Calculated properties

formula, functional, breaking Ta-I bond distance at the TS [Å], "abs(ν_imag) at the TS, rigid slab [cm⁻¹]", "Q_ads^TS (Bader, net) [e]", ZPE difference between transition state and initial state [eV]
the reaction TaI3* → TaI2* + I* on N-terminated ε-TaN(10-11), rev-vdW-DF2, 3.30, 35, -0.16, 0.00